Calculated properties

We ran r²SCAN on a Mn_Ru center in cubic MgLa4Ru (F-43m, No. 216) (1-in-4 replacement) and found that its a-axis lattice constant is 14.42 Å, its average nearest-neighbor distance at the 6-coordinate dopant site is 3.077 Å and its relative change in volume per atom is 2.166 %.
When the (100) surface of BiInSe3 (Pnma) (9.8 Å film) is calculated with HSE, the CBM depth below vacuum is 5.06 eV.